DFT results

compound	space group	system	functional	result	experimental value
4H-SnS2	-	at 6 gigapascals	HSE06+D3(BJ)	calculated smallest direct gap 2.197 eV; median energy of the optical transitions 6.514 eV	SnS2 (CdI2 type (C6), P-3m1) at ambient pressure: smallest direct gap = 2.88 eV (direct transition, optical absorption)
Nb4Ru5Pt	C2/m	-	r²SCAN	bulk modulus 255 GPa	-
SrFeN2	Cmce	+2.25% biaxial strain in the (100) plane, other dimensions held	r2SCAN+rVV10	density of states within about 0.4 eV of the Fermi level 0.613 states/eV per atom	-
MnAl	P4/mmm	up-up-down spin configuration	GGA-PBEsol	density of states within about 0.4 eV of the Fermi level 0.760 states/eV per atom; spin polarisation near the Fermi level 2.09 %; largest spin moment on one atom 2.535 μB; energy relative to the parallel start 105.7 meV per Mn atom	MnAl (τ, P4/mmm): ordered moment = 1.94 μB (for Mn)